Crystal; Case; Functional; Minimum Cl(molecule)–W(surface) distance [Å]; Minimum Mo(molecule)–W(surface) distance [Å]; z(Mo, precursor) − z(top heavy atom, undisturbed layer) [Å]; Bader net charge of the adsorbate [e]
clean (110) facet of W; "MoCl5 adsorbed on a full inhibitor layer of butyl(dimethylamino)dimethylsilane (bound by SiMe2(nBu)(NMe2) → SiC8H20N* + ½ H2; 2.0 per nm²), less one molecule per cell,, 1.48 nm² cell"; r2SCAN+rVV10; 2.48; 2.55; -2.9; -2.03